* tungsten dichloride dioxide [Pmc2_1]: HSE06 clamped-ion dielectric permittivity ε(∞) 3.31, refractive index 1.82, n_max − n_min 0.112, sub-gap reflectivity R 0.085, optical polarizability 12.2 Å³ per formula unit